Simulation summary

formula & space group & system & functional & remark & isotropic ⁶⁹Ga hyperfine coupling a [MHz] & axial ⁶⁹Ga hyperfine coupling b (A∥ = a + 2b) [MHz] \\
\hline
alpha-GaN & - & O-vacancy pair (ON–VGa), charge -1, spin 1/2, about C1 symmetry, nucleus: Ga with 4 N at 1.92 to 1.96 Å, 1.92 Å from the atom with the most spin & r2SCAN on HSE06 geometries & the isotropic part lacks core polarization; in a test radical the isotropic part was over 25% off the all-electron value & -100 & 1.09 \\
InGaZnO4 & P2/m & Ag on Ga's site, Ga and Zn ordered in rows, charge +1, spin 1/2, about Cs symmetry, nucleus: Ga with 5 O at 1.89 to 2.14 Å, 2.14 Å from the atom with the most spin & PBEsol on HSE06 geometries & the isotropic part lacks core polarization & -36.3 & -0.39 \\
beta-Ga2O3 & C2/m & gallium–oxygen divacancy (VGa–VO), charge 0, spin 1/2, on the Ga site with 4 O at a mean 1.84 Å and the O site with 3 Ga at a mean 1.91 Å, about Cs symmetry, nucleus: Ga with 6 O at 1.91 to 2.14 Å, 1.98 Å from the atom with the most spin, mean of 2 alike & DD-PBE0 on HSE06 geometries & the isotropic part lacks core polarization & -84.7 & -0.82 \\